Computed values

rhombohedral RbLaIn₂Cl₆ (space group R3), -0.8% biaxial strain in the (10-10) plane by r2SCANh → theoretical minimum direct band gap 4.606 eV